{"compound": "gas-phase ion-pair dissociation e⁻ + CH2FCH2 → C2H4⁺ + F⁻ + e⁻", "system": "parent molecule: 2-fluoroethyl radical", "method": "B2GP-PLYP-D3(BJ)//ωB97X-D3(BJ)", "remark": "not checked against measurements", "thermochemical onset at 0 K [eV]": 8.90}
{"compound": "a-In–Ga–Zn–O with cation ratio In:Ga:Zn = 3:2:1", "system": "O atom (bonded to 2 In and 1 Ga; to 2 In and 2 Ga without the defect; 2.95 Å from the defect) at an O vacancy (charge +2; the missing O was bonded to 2 In and 1 Ga; nearest metals In at 2.0 Å, In at 2.4 Å, Ga at 2.6 Å, Ga at 3.0 Å and Ga at 3.4 Å)", "method": "LAK on r²SCAN geometries", "remark": "such values missed their lab check; a learned potential made the glass", "oxygen-17 quadrupolar coupling C_Q [MHz]": 3.89}
{"compound": "bixbyite indium sesquioxide", "system": "Ga-for-In substitution complexed with an O self-interstitial, net charge 0, at the In lattice position having 6 O atoms 2.13 to 2.23 Å away", "method": "r²SCAN", "net Bader charge of one indium atom located 3.1 Å from the centre of the defect [e]": 1.95, "net Bader charge of one indium atom located 3.2 Å from the centre of the defect [e]": 1.98, "mean Bader charge per atom for 2 In atoms lying 3.3 Å from the defect center [e]": 1.95, "net Bader charge of one indium atom located 3.4 Å from the centre of the defect [e]": 1.94, "net Bader charge of one oxygen atom located 3.4 Å from the centre of the defect [e]": -1.28, "mean Bader charge per atom for 2 O atoms lying 3.7 Å from the defect center [e]": -1.29}
{"compound": "reaction Ti(NH2)CpCl3* → Ti(NH2)CpCl2* + Cl* on N/Ti-terminated TiN(100)", "method": "rev-vdW-DF2", "remark": "this method puts whole depositions too far uphill", "ΔEr (each adsorbed species calculated separately) [eV]": -0.13}
{"compound": "pristine monoclinic HfO2(-111)", "system": "surface Hf atom (bonded to 6 O, and to Cl of the adsorbate; 1.3 Å below the adsorbate-free surface's top heavy atom; one of 4 alike) beside reacted SiCl4 (split into Cl3Si (on Hf and O) and Cl (on Hf)), surface concentration Γ = 0.76 nm⁻²", "method": "r²SCAN+rVV10", "remark": "other products may be lower", "Hf-O bond length (min) [Å]": 2.05, "longest Hf–O bond length [Å]": 2.20, "Hf–Cl bond length to the adsorbate [Å]": 2.60}
{"compound": "a single Au adatom at a close-packed step of Cu(100)", "method": "GGA-PBEsol", "remark": "the same calculation in r2SCAN+rVV10 missed its lab check on barriers", "Ed on the upper terrace (hop mechanism) [eV]": 0.618, "hopping activation energy along the base of the step [eV]": 0.337, "interlayer hopping barrier Ea, upper step edge → lower terrace [eV]": 0.825, "step-edge (Ehrlich–Schwoebel) barrier for interlayer hopping, descent saddle minus terrace saddle [eV]": 0.245, "interlayer diffusion barrier by the exchange (push-out) mechanism, from the upper step edge [eV]": 0.737, "saddle-point energy for step descent by exchange relative to the terrace-diffusion saddle point [eV]": 0.157}
{"compound": "the gas-phase reaction CH2CCHCCH → CHCCHCCH + H", "method": "r²SCAN+rVV10//PBE0-D3(BJ)", "remark": "not checked against measurements", "molar enthalpy of reaction at 298 K [kJ mol⁻¹]": 339.1}
{"compound": "bare Ru(0001) surface", "system": "reaction [C6H15O3Si]* + Hf(OtBu)4 → OtBu* + [C6H15O3Si]Hf(OtBu)3* (Hf(OtBu)4 = tetrakis(tert-butoxo)hafnium) at a full inhibitor layer of trimethoxy(propyl)silane (bound by Si(nPr)(OMe)3 → SiC6H15O3* + ½ H2; 1.9 per nm²), less one molecule per cell,, 1.57 nm² supercell", "method": "rev-vdW-DF2//r²SCAN+rVV10", "remark": "not checked against measurements; an unconfirmed saddle", "energy of the transition state with respect to the separated reactants [eV]": 1.33, "ETS − EIS, with the adsorbed state as initial state (IS) [eV]": 2.34}
{"compound": "H interstitial defect in a low-density amorphous InGaZnO4 network (5.53 g cm⁻³)", "system": "site mean, EF set to the CBM, μ = ½E(H2)", "method": "HSE06 (relaxed in HSE06)", "remark": "a learned potential made the glass; not checked against measurements; some of its traps are shallow in r2SCAN, and may ionise in a larger cell", "ΔEf (charge -1) [eV]": 0.29}
{"compound": "gas-phase reaction Ge(OiPr)4 → GeH(OiPr)3 + Me2CO", "method": "transition-state theory on ωB97M-V//PBE0-D3(BJ)", "remark": "not checked against measurements", "log10 of the high-pressure-limit unimolecular rate constant k∞ in s⁻¹ at 200 °C": -13.9, "log10 of the high-pressure-limit unimolecular rate constant k∞ in s⁻¹ at 300 °C": -9.1, "log10 of the high-pressure-limit unimolecular rate constant k∞ in s⁻¹ at 400 °C": -5.7}
{"compound": "the reaction CH3CH2CH2CH3* → CH3CH2CH2CH2* + H* on Si-terminated hexagonal MoSi2(10-11)", "method": "harmonic transition-state theory on r²SCAN+rVV10//rev-vdW-DF2", "remark": "the same calculation in rev-vdW-DF2 missed its lab check on barriers", "log10 of the forward rate constant in s⁻¹ at 200 °C": -2.8, "log10 of the forward rate constant in s⁻¹ at 300 °C": -0.3, "log10 of the forward rate constant in s⁻¹ at 400 °C": 1.5, "common logarithm of the rate constant of the back reaction in s⁻¹ per site, at 300 °C and unit coverages": -3.7, "log10 of the probability of reaction per surface impingement from the gas at 300 °C": -12.3}
{"compound": "regular gallium-oxygen bond near the interface of amorphous Al2O3 on amorphous In3GaZn2O8", "system": "0.4 Å into the amorphous Al2O3 from interface 1, total charge 0, reaction: Ga-O + NH3 → Ga-NH2 + H-O", "method": "r²SCAN", "remark": "one path at one site in one model; a doubtful saddle; no saddle lies above both ends; the products have a lower arrangement; not checked against measurements", "backward barrier [eV]": 0.00}
{"compound": "β-Si3N4", "space_group": "P63/m", "system": "B on Si's site, charge -1, atom: N with 1 B at 1.62 Å and 2 Si at 1.72 Å, 1.6 Å from the defect", "method": "HSE06 ΔSCF on r²SCAN geometries", "remark": "such values missed their lab check", "N 1s core-level shift relative to the same site in the perfect crystal [eV]": -1.03, "N 1s core-level binding energy shift relative to the average over N sites in the perfect crystal [eV]": -0.93}
{"compound": "zinc-blende boron monophosphide", "system": "Ta-for-B substitution, uncharged, 2 unpaired e⁻", "method": "PBEsol (partly with r²SCAN force constants) + T-matrix", "remark": "not checked against measurements; leaves out scattering by the defect's spin or reorientation; from a small supercell, whose images affect the defect strongly", "phonon-scattering resonance frequency f_res [THz]": 2.3}
{"compound": "[Pb(NO3)(H2O)4]+ in water", "system": "roughly square pyramidal, singlet, ligand bound by 1 O; ligand, in any protonation state: nitrate", "method": "ωB97M-V/SMD//B3LYP-D4 with 12 explicit outer waters", "total intrinsic atomic orbital (IAO) charge on the outer waters [e]": 0.23}
{"compound": "otherwise H-passivated (110) surface of Si", "system": "band of the Ge-H stretch of GeH bonded to Ge and two Si (one mode per cell) at the reacting site before the step Cl* + H* → HCl(g) (at two bonded surface atoms (Ge-Cl and Ge-H)), cell area 1.3 nm²", "method": "GGA-PBEsol", "mean bond length ⟨r⟩ of the stretching bonds [Å]": 1.546}